Computed values

Within PBEsol, ReMoO6 (space group Pmm2, #25) (-1.5% uniaxial strain parallel to [010]) is found to have a density of states within about 0.2 eV of the Fermi level of 0.150 states/eV per atom and a uniaxial stress, positive in tension of -8.053 GPa.
Within r2SCAN, MoSiC2 (space group P3m1) (+0.75% biaxial strain in the (0001) plane) is found to have a density of states within about 0.2 eV of the Fermi level of 0.433 states/eV per atom, an energy relative to the unstrained cell of 1.607 meV/atom and a mean in-plane stress, positive in tension of 3.043 GPa.
MoCrSe6 (space group Pm, #6) (under an applied pressure of 3 GPa) was studied in rVV10, where its density of states within about 0.2 eV of the Fermi level equals 0.340 states/eV per atom.
CoRu3GeSi3 (space group Pm, #6) was studied in LDA, where its density of states within about 0.2 eV of the Fermi level equals 0.605 states/eV per atom, its spin polarisation near the Fermi level equals 1.45 % and its largest spin moment on one atom equals 0.171 μB.
V3GeN (space group Cmcm) (at 7.5 GPa) was studied in PBEsol, where its density of states within about 0.2 eV of the Fermi level equals 0.719 states/eV per atom.
PbAl2SnO6 (space group R32, #155) was studied in TPSS, where its density of states within about 0.2 eV of the Fermi level equals 0.055 states/eV per atom.
Within rSCAN, WC (space group P63mc) is found to have a density of states within about 0.2 eV of the Fermi level of 0.410 states/eV per atom.
AgPd2Au (space group Cmmm) was studied in PBE, where its density of states within about 0.2 eV of the Fermi level equals 0.578 states/eV per atom and its mean Fermi velocity equals 5.840 10⁵ m/s.
Within PBE, NiPdSi2 (space group Pmn21, #31) is found to have a density of states within about 0.2 eV of the Fermi level of 0.308 states/eV per atom.
VSiC2 (space group P3m1, #156) (lattice fixed to that of NbSiC2) was studied in PBE, where its density of states within about 0.2 eV of the Fermi level equals 0.403 states/eV per atom, its mean Fermi velocity equals 1.863 10⁵ m/s, its spin polarisation near the Fermi level equals 55.19 % and its largest spin moment on one atom equals 0.791 μB.
Within LDA, ZrTiS2Se2 (space group Pm, #6) (biaxially strained by +1.2% in the (100) plane) (remark: doubtful) is found to have a density of states within about 0.2 eV of the Fermi level of 0.131 states/eV per atom.
Within LDA, Re2SeTe3 (space group P3m1) is found to have a density of states within about 0.2 eV of the Fermi level of 1.039 states/eV per atom and a largest spin moment on one atom of 0.001 μB.
KNi2Se2 (space group I4/mmm) (-2% biaxial strain in the (001) plane) was studied in AM05, where its density of states within about 0.2 eV of the Fermi level equals 1.160 states/eV per atom, its energy relative to the unstrained cell equals 3.307 meV/atom and its mean in-plane stress, positive in tension equals -1.343 GPa.
A sheet of HfSnSe2Te2 was studied in PBEsol (remark: doubtful), where its density of states within about 0.2 eV of the Fermi level equals 0.204 states/eV per atom.
Ge2In2STe4 (space group Cm, #8) (under an applied pressure of 4 GPa) was studied in r²SCAN+rVV10, where its density of states within about 0.2 eV of the Fermi level equals 0.262 states/eV per atom.
LiHfZr2 (space group Pmm2, #25) (-1.5% uniaxial strain parallel to [001]) was studied in PBEsol, where its density of states within about 0.2 eV of the Fermi level equals 1.249 states/eV per atom, its mean Fermi velocity equals 2.383 10⁵ m/s, its energy relative to the unstrained cell equals 0.885 meV/atom and its uniaxial stress, positive in tension equals -0.791 GPa.
Within rev-vdW-DF2, MgGe2SnTe5 (space group P3m1) (-0.5% uniaxial strain along [0001]) is found to have a density of states within about 0.2 eV of the Fermi level of 0.611 states/eV per atom, an energy relative to the unstrained cell of 0.034 meV/atom and a uniaxial stress, positive in tension of -0.163 GPa.
Within LDA, Pb2TaSnO6 (space group P4/mmm, #123) is found to have a density of states within about 0.2 eV of the Fermi level of 0.356 states/eV per atom.
Within r2SCAN, α-Sn (remark: doubtful) is found to have a density of states within about 0.2 eV of the Fermi level of 0.030 states/eV per atom.
Within PBEsol, InGaTe2 (space group R-3m, #166) is found to have a density of states within about 0.2 eV of the Fermi level of 0.424 states/eV per atom, a mean Fermi velocity of 9.307 10⁵ m/s, a Drude plasma energy (mean over directions) of 6.599 eV, a Drude plasma energy (in the basal plane) of 6.672 eV, a Drude plasma energy (along c) of 6.450 eV and a resistivity times mean free path, ρλ (mean over directions) of 12.14 10⁻¹⁶ Ω m².
Within r2SCAN, TiAl (space group R-3m, #166) is found to have a density of states within about 0.2 eV of the Fermi level of 1.042 states/eV per atom and a mean Fermi velocity of 2.994 10⁵ m/s.
Within LDA, LaRh2Ge2 (space group I4/mmm, #139) is found to have a density of states within about 0.2 eV of the Fermi level of 0.534 states/eV per atom.
Within PBEsol, WTi3CN3 (space group P3m1, #156) is found to have a density of states within about 0.2 eV of the Fermi level of 0.657 states/eV per atom.
TaNb4N5 (space group Cm, #8) was studied in PBEsol, where its density of states within about 0.2 eV of the Fermi level equals 0.109 states/eV per atom.